DFT results

Formula	Symmetry	System	Theory	Remark	Result
NdNiC2	Amm2	(100) surface, ending in half a plane of Nd over NiC2	r²SCAN	-	outer atoms move out from slab middle (Nd) -0.30 Å
MgEr2Se4	Fd-3m	Li-for-Mg substitution	r²SCAN+rVV10 with HSE06 band edges	further charges may be stable; 4f levels left out	transition level above valence band (0/-1) 0.22 eV; transition level below conduction band (0/-1) 1.97 eV
ordered Mg0.25Zn0.75Se	P-43m	Zn antisite on the Se site	r²SCAN with HSE06 band edges	-	zero phonon line (hole capture at charge +1) 1.45 eV; relaxation energy (hole capture at charge +1) 0.59 eV; mean phonon energy (hole capture at charge +1) 18 meV; lower bound on the Huang Rhys factor (hole capture at charge +1) 32.7; classical barrier to nonradiative capture (hole capture at charge +1) 0.31 eV; emission peak if radiative (hole capture at charge +1) 0.86 eV
MgNi2Sb	Fm-3m	(110) surface, ending in MgNi2Sb over MgNi2Sb	r²SCAN	-	work function 4.11 eV
Ir2Sm3Si2	Cmcm	neutral vacancy on the Sm sublattice, Wyckoff site 8f, x = 0, y = 0.27, z = 0.6, Sm-rich chemical potential	r²SCAN	-	unrelaxed formation energy 3.81 eV; change of net moment without 4f moments 0.0 μB
perovskite TiYO3	-	(100)-oriented surface, terminated by 2 O, with Y beneath, from the bulk band edges	HSE06	-	ionization potential 3.71 eV
L12 Ni3Pd	Pm-3m	(110) surface, ending in 2 Ni over NiPd	r²SCAN	-	work function 4.37 eV
ordered Hf0.5Zr0.5O2	Pc	defect pair of a Ga-for-Hf substitution and an Al-for-Zr substitution, ordered alloy	r²SCAN	the host may rearrange around Al_Zr–Ga_Hf(+1); the host may rearrange around Ga_Hf(+1)	binding energy (positive if they attract) (Al_Zr(0) + Ga_Hf(+1) → Al_Zr–Ga_Hf(+1)) 0.90 eV
beta-Ga2O3	C2/m	Al on Ga's site next to a vacancy of Ga	HSE06	Al_Ga–v_Ga can rearrange into a lower defect; another spin is within 0.1 eV	net spin moment (charge 0) 3 μB
cubic spinel In2ZnS4	-	S interstitial	HSE06	further charges may be stable	transition level above valence band (+4/+2) 0.32 eV; transition level below conduction band (+4/+2) 2.04 eV; transition level above valence band (+2/0) 0.91 eV; transition level below conduction band (+2/0) 1.45 eV
Sr3CaFe4O12	Amm2	(100) surface, ending in SrCaO2 over O and, on the other side, ending in O over Fe2O3	r²SCAN	-	mean surface energy 1.14 J/m²; mean tensile surface stress averaged over directions 2.5 N/m
RbUO11N3	R-3c	neutral vacancy on the O sublattice, 18e (0.44, 0, 0.25), O-rich environment	r²SCAN	-	unrelaxed formation energy 1.31 eV; change of net moment 0.0 μB
ordered Mg0.5Zn0.5O	Pmc2_1	Tm-for-Zn substitution, defect formation energy minimized over growth conditions	r²SCAN with HSE06 band edges	-	formation energy with Fermi level in mid gap 0.02 eV
wurtzite AlN	P63mc	interstitial Cl, in the growth that favours it most	r²SCAN with HSE06 band edges	-	formation energy with Fermi level at valence band top (charge 0) 9.05 eV
TaLiF6	R-3	-	r²SCAN with HSE06 band edges	only lower bounds	p type limit above valence band 1.11 eV; n type limit below conduction band 0.45 eV
alpha-AlF3	R-3c	Mg-for-Al substitution	HSE06	further charges may be stable	zero phonon line (electron capture at charge 0) 9.28 eV; relaxation energy (electron capture at charge 0) 2.74 eV; mean phonon energy (electron capture at charge 0) 62 meV; lower bound on the Huang Rhys factor (electron capture at charge 0) 44.5; classical barrier to nonradiative capture (electron capture at charge 0) 3.90 eV; emission peak if radiative (electron capture at charge 0) 6.54 eV
MoS2	P6_3/mmc	O-for-S substitution, defect formation energy minimized over growth conditions	r²SCAN+rVV10 with HSE06 band edges	The perfect crystal gains by a distortion that a defect or a carrier set off in another calculation, so it is probably unstable at 0 K, and these numbers are for the undistorted form	formation energy with Fermi level at valence band top (charge 0) 0.45 eV; formation energy with Fermi level at valence band top (charge -1) 2.37 eV; formation energy with Fermi level at valence band top (charge -2) 4.18 eV
CdLi2SiS4	Pmn2_1	vacancy on the S sublattice, site multiplicity 4, Wyckoff letter b, coordinates 0.22, 0.83, 0.88	DD-RSH-CAM	further charges may be stable	transition level above valence band (+2/+1) 2.21 eV; transition level below conduction band (+2/+1) 2.55 eV; transition level above valence band (+1/0) 2.35 eV; transition level below conduction band (+1/0) 2.42 eV; transition level above valence band (0/-1) 4.20 eV; transition level below conduction band (0/-1) 0.56 eV
BaDy2PdO5	P4/mbm	(100) surface, ending in Dy over 2 O, from the bulk band edges	r²SCAN	4f levels left out	ionization potential 3.12 eV
wollastonite-type CaGeO3	-	vacancy on the O sublattice, 2i site at (0.26, 0.32, 0.27)	HSE06	further charges may be stable	transition level above valence band (+2/0) 1.56 eV; transition level below conduction band (+2/0) 3.93 eV
Zn2SrF6	P-31m	(10-11)-oriented surface, F-terminated, with F and Zn beneath, from the bulk band edges	r²SCAN	-	electron affinity 2.77 eV
TiAlLa3S7	P6_3	(11-20)-oriented surface, La-terminated, with LaS2 beneath, from the bulk band edges	r²SCAN	-	ionization potential 2.72 eV
PbI2	R-3m	-	r²SCAN+rVV10	-	layer ionisation energy 6.62 eV; layer electron affinity 3.67 eV; layer thickness between outermost nuclei 3.77 Å; layer strain when freed 0.0 %; layer spacing in the crystal 7.07 Å; shortest contact between layers 4.22 Å
Ba2ScSbO6	Fm-3m	Si on Sb's site, in the growth that favours it most	r²SCAN with HSE06 band edges	further charges may be stable	formation energy with Fermi level in mid gap 1.62 eV